formula, space group, theory, remark, result
monoclinic Ca₂Ir₃Si₅, C2/c, r2SCAN, -, states at the Fermi level per eV per atom of its element (Ca 3d) 0.17; states at the Fermi level per eV per atom of its element (Ir 5d) 0.18; states at the Fermi level per eV per atom of its element (Si 3p) 0.17
tetragonal LaPtBi₂, P4/nmm, r²SCAN+rVV10, -, width of hyperbolic range 0.00 eV; mean interband ε2 from 800 to 2500 nm 38
SrAu2InGa, I-4m2, r2SCAN, -, wavelength (dip in reflectance) 400 nm; reflectance (dip in reflectance) 41 %
orthorhombic Ti₆CuGa₅, Cmmm, r2SCAN, "metallic, and in good metals electrons carry most of the heat", bulk over shear modulus 1.90; longitudinal sound speed 5.79 km/s; transverse sound speed 3.22 km/s; mean sound speed 3.58 km/s; Debye temperature 430 K; minimum lattice thermal conductivity 1.1 W/(m K)
TlNbF6, Fm-3m, HSE06, -, calculated band gap 5.39 eV
orthorhombic YPd₂Au₃, Imm2, r2SCAN, -, elastic constant (C44) 62.9 GPa; elastic constant (C55) 62.9 GPa; elastic constant (C66) 30.3 GPa
MnFeCrSe4, P4122, r2SCAN, -, field gradient Vzz (Cr) -0.26 ×10²¹ V/m²; field gradient's asymmetry (Cr) 0.56; quadrupole coupling size (Cr) 0.947 MHz; highest NQR line (Cr) 0.498 MHz
tetragonal Fe₂Co₃, I4/mmm, r2SCAN, -, energy of formation -0.18 eV per atom